With DFT-r2SCAN, we obtain for fcc Ca [Fm-3m] a mean on-site interatomic force constant (IFC) for Ca of 33 N/m.

With DFT-r2SCAN, we obtain for Ba2InOsO6 [Fm-3m] a mean on-site interatomic force constant (IFC) for Ba of 102 N/m, a mean on-site interatomic force constant (IFC) for In of 268 N/m, a mean on-site interatomic force constant (IFC) for Os of 596 N/m and a mean on-site interatomic force constant (IFC) for O of 170 N/m.

Calculations on BiAlS3 [P21/c] with r2SCAN+rVV10 yield a mean on-site interatomic force constant (IFC) for Bi of 114 N/m, a mean on-site interatomic force constant (IFC) for Al of 159 N/m and a mean on-site interatomic force constant (IFC) for S of 128 N/m.

With r2SCAN+U, we obtain for Ca2Co(BO3)2 [C2/m] a mean on-site interatomic force constant (IFC) for Ca of 109 N/m, a mean on-site interatomic force constant (IFC) for Co of 184 N/m, a mean on-site interatomic force constant (IFC) for B of 621 N/m and a mean on-site interatomic force constant (IFC) for O of 307 N/m.

With r2SCAN+U, we obtain for Co3Sb4O6F6 [R3] a mean on-site interatomic force constant (IFC) for Co of 196 N/m, a mean on-site interatomic force constant (IFC) for Sb of 307 N/m, a mean on-site interatomic force constant (IFC) for O of 216 N/m and a mean on-site interatomic force constant (IFC) for F of 72 N/m.

Calculations on BaTiO3 [C2/c] with DFT-r2SCAN yield a mean on-site interatomic force constant (IFC) for Ba of 111 N/m, a mean on-site interatomic force constant (IFC) for Ti of 429 N/m and a mean on-site interatomic force constant (IFC) for O of 182 N/m.

Calculations on RuAl2 [I4/mmm] with DFT-r2SCAN yield a mean on-site interatomic force constant (IFC) for Ru of 259 N/m and a mean on-site interatomic force constant (IFC) for Al of 168 N/m.

Calculations on MgAlCrO4 spinel [Imma] with r2SCAN+U yield a mean on-site interatomic force constant (IFC) for Mg of 214 N/m, a mean on-site interatomic force constant (IFC) for Al of 308 N/m, a mean on-site interatomic force constant (IFC) for Cr of 412 N/m and a mean on-site interatomic force constant (IFC) for O of 261 N/m.

With DFT-r2SCAN, we obtain for LaYCu2O2S2 [P4mm] a mean on-site interatomic force constant (IFC) for La of 205 N/m, a mean on-site interatomic force constant (IFC) for Y of 191 N/m, a mean on-site interatomic force constant (IFC) for Cu of 36 N/m, a mean on-site interatomic force constant (IFC) for O of 174 N/m and a mean on-site interatomic force constant (IFC) for S of 99 N/m.

Calculations on GeSb2Te4 [Pbam] with r2SCAN+rVV10 yield a mean on-site interatomic force constant (IFC) for Ge of 62 N/m, a mean on-site interatomic force constant (IFC) for Sb of 91 N/m and a mean on-site interatomic force constant (IFC) for Te of 74 N/m.

Calculations on Li3Ni2SbO6 [C2/m] with r2SCAN+U yield a mean on-site interatomic force constant (IFC) for Li of 44 N/m, a mean on-site interatomic force constant (IFC) for Ni of 223 N/m, a mean on-site interatomic force constant (IFC) for Sb of 617 N/m and a mean on-site interatomic force constant (IFC) for O of 201 N/m.

Calculations on ordered In0.5Al0.5N [Pna2_1] with DFT-r2SCAN yield a mean on-site interatomic force constant (IFC) for In of 247 N/m, a mean on-site interatomic force constant (IFC) for Al of 331 N/m and a mean on-site interatomic force constant (IFC) for N of 282 N/m.

Calculations on ordered Na0.25Li0.75NH2 [I-4] with DFT-r2SCAN yield a mean on-site interatomic force constant (IFC) for Na of 56 N/m, a mean on-site interatomic force constant (IFC) for Li of 75 N/m, a mean on-site interatomic force constant (IFC) for N of 521 N/m and a mean on-site interatomic force constant (IFC) for H of 250 N/m.

Calculations on PdNb2O6 [C2/c] with DFT-r2SCAN yield a mean on-site interatomic force constant (IFC) for Pd of 324 N/m, a mean on-site interatomic force constant (IFC) for Nb of 461 N/m and a mean on-site interatomic force constant (IFC) for O of 219 N/m.

Calculations on CaGeSeO6 [P-31c] with DFT-r2SCAN yield a mean on-site interatomic force constant (IFC) for Ca of 116 N/m, a mean on-site interatomic force constant (IFC) for Ge of 469 N/m, a mean on-site interatomic force constant (IFC) for Se of 707 N/m and a mean on-site interatomic force constant (IFC) for O of 271 N/m.

With DFT-r2SCAN, we obtain for Sr3Al2O6 [I4/mmm] a mean on-site interatomic force constant (IFC) for Sr of 148 N/m, a mean on-site interatomic force constant (IFC) for Al of 322 N/m and a mean on-site interatomic force constant (IFC) for O of 185 N/m.

Calculations on B1 NbC with DFT-r2SCAN yield a mean on-site interatomic force constant (IFC) for Nb of 204 N/m and a mean on-site interatomic force constant (IFC) for C of 230 N/m.

Calculations on α-V2O5 [Pmmn] with r2SCAN+rVV10 yield a mean on-site interatomic force constant (IFC) for V of 622 N/m and a mean on-site interatomic force constant (IFC) for O of 269 N/m.

Calculations on Mg3WO6 [R-3] with DFT-r2SCAN yield a mean on-site interatomic force constant (IFC) for Mg of 152 N/m, a mean on-site interatomic force constant (IFC) for W of 662 N/m and a mean on-site interatomic force constant (IFC) for O of 237 N/m.

With DFT-r2SCAN, we obtain for ZnIrF6 [R-3] a mean on-site interatomic force constant (IFC) for Zn of 155 N/m, a mean on-site interatomic force constant (IFC) for Ir of 790 N/m and a mean on-site interatomic force constant (IFC) for F of 137 N/m.

Calculations on Sr2CuWO6 [I4/m] with DFT-r2SCAN yield a mean on-site interatomic force constant (IFC) for Sr of 96 N/m, a mean on-site interatomic force constant (IFC) for Cu of 189 N/m, a mean on-site interatomic force constant (IFC) for W of 606 N/m and a mean on-site interatomic force constant (IFC) for O of 199 N/m.

Calculations on collinsite (Ca2Mg(PO4)2·2H2O) with DFT-r2SCAN yield a mean on-site interatomic force constant (IFC) for Ca of 118 N/m, a mean on-site interatomic force constant (IFC) for Mg of 180 N/m, a mean on-site interatomic force constant (IFC) for H of 229 N/m, a mean on-site interatomic force constant (IFC) for P of 1010 N/m and a mean on-site interatomic force constant (IFC) for O of 371 N/m.

Calculations on Bi2O2(C4O4) [C2/m] with r2SCAN+rVV10 yield a mean on-site interatomic force constant (IFC) for Bi of 221 N/m, a mean on-site interatomic force constant (IFC) for C of 770 N/m and a mean on-site interatomic force constant (IFC) for O of 319 N/m.

With DFT-r2SCAN, we obtain for SrMnPF [P4/nmm] a mean on-site interatomic force constant (IFC) for Sr of 102 N/m, a mean on-site interatomic force constant (IFC) for Mn of 126 N/m, a mean on-site interatomic force constant (IFC) for P of 122 N/m and a mean on-site interatomic force constant (IFC) for F of 79 N/m.

Calculations on HgInAsSe [R3m] with r2SCAN+rVV10 yield a mean on-site interatomic force constant (IFC) for Hg of 67 N/m, a mean on-site interatomic force constant (IFC) for In of 132 N/m, a mean on-site interatomic force constant (IFC) for As of 156 N/m and a mean on-site interatomic force constant (IFC) for Se of 105 N/m.

Calculations on KAs4O6Cl [P6/mmm] with r2SCAN+rVV10 yield a mean on-site interatomic force constant (IFC) for K of 21 N/m, a mean on-site interatomic force constant (IFC) for As of 383 N/m, a mean on-site interatomic force constant (IFC) for O of 247 N/m and a mean on-site interatomic force constant (IFC) for Cl of 16 N/m.

Calculations on Cs2SnF6 [P-3m1] with DFT-r2SCAN yield a mean on-site interatomic force constant (IFC) for Cs of 34 N/m, a mean on-site interatomic force constant (IFC) for Sn of 573 N/m and a mean on-site interatomic force constant (IFC) for F of 115 N/m.

Calculations on Na2PdS2 [Cmc2_1] with DFT-r2SCAN yield a mean on-site interatomic force constant (IFC) for Na of 33 N/m, a mean on-site interatomic force constant (IFC) for Pd of 196 N/m and a mean on-site interatomic force constant (IFC) for S of 118 N/m.

With DFT-r2SCAN, we obtain for V6C5 [P3_112] a mean on-site interatomic force constant (IFC) for V of 301 N/m and a mean on-site interatomic force constant (IFC) for C of 301 N/m.

With DFT-r2SCAN, we obtain for BaIn2O4 [P2_1/m] a mean on-site interatomic force constant (IFC) for Ba of 103 N/m, a mean on-site interatomic force constant (IFC) for In of 262 N/m and a mean on-site interatomic force constant (IFC) for O of 150 N/m.

Calculations on chalcopyrite CuInSe2 [I-42d] with DFT-r2SCAN yield a mean on-site interatomic force constant (IFC) for Cu of 57 N/m, a mean on-site interatomic force constant (IFC) for In of 130 N/m and a mean on-site interatomic force constant (IFC) for Se of 127 N/m.

Calculations on Hg2CdTe3 [Cc] with r2SCAN+rVV10 yield a mean on-site interatomic force constant (IFC) for Hg of 61 N/m, a mean on-site interatomic force constant (IFC) for Cd of 75 N/m and a mean on-site interatomic force constant (IFC) for Te of 103 N/m.